DFT results

At the r2SCAN meta-GGA level, W segregated at the Σ9 (221)[1-10] symmetric tilt grain boundary in bcc Mo (substituting on the most compressed Mo site, one solute atom per 0.89 nm²) (remark: this method missed its lab check) shows a solute segregation energy, referenced to a substitutional site in bulk Mo (negative values favour segregation) of 0.19 eV.